Task: estimate the PBE0-D3(BJ)//ωB97X-D3(BJ) result for the gas-phase dissociation Ti(vinyl)4 → Ti(vinyl)3 + C2H3 (remark: not checked against measurements).
Answer: energy required to break the bond at T = 0 K 2.54 eV

Task: estimate the ωB97M-V//ωB97X-D3(BJ) result for the gas-phase dissociation Zr(O)H → ZrO + H (remark: not checked against measurements; a ground state's spin is unsure; spin-contaminated).
Answer: energy required to break the bond at T = 0 K 2.77 eV

Q: What does ωB97M-V//ωB97X-D3(BJ) give for the gas-phase dissociation Rh(C5Me5)(CO)2 → Rh(CO)2 + C5Me5 (remark: not checked against measurements)?
A: The energy required to break the bond at T = 0 K is 3.66 eV.

Task: estimate the PBE0-D3(BJ)//ωB97X-D3(BJ) result for the gas-phase dissociation FeCp(NH2) → Fe(NH2) + Cp (remark: not checked against measurements; a ground state's spin is unsure).
Answer: energy required to break the bond at T = 0 K 3.63 eV

Task: estimate the r2SCAN-D4//ωB97X-D3(BJ) result for the gas-phase dissociation InMe(NMe2)2 → InMe(NMe2) + NMe2 (remark: not checked against measurements).
Answer: energy required to break the bond at T = 0 K 2.16 eV

Task: estimate the ωB97M-V//ωB97X-D3(BJ) result for the gas-phase dissociation Ru(C4H6)(CO) → Ru(CO) + 1,3-C4H6 (ligand: butadiene) (remark: not checked against measurements).
Answer: energy required to break the bond at T = 0 K 2.47 eV

Q: What does CCSD(T)//ωB97X-D3(BJ) give for the reaction CHFClI(g) → CFClI(g) + H(g) (remark: not checked against measurements)?
A: The energy required to break the bond at T = 0 K is 4.06 eV.

Q: What does ωB97M-V//ωB97X-D3(BJ) give for the gas-phase dissociation Hf(NHMe)4 → Hf(NHMe)3 + NHMe (remark: not checked against measurements)?
A: The energy required to break the bond at T = 0 K is 4.31 eV.